DFT results

compound; symmetry; functional; remark; mixing enthalpy with respect to Cmc21 AsP and Cmc21 SbP [meV/atom]
triclinic SbAsP2; P1; PBEsol0; doubtful: it includes the strain energy of another functional's geometry; 22.27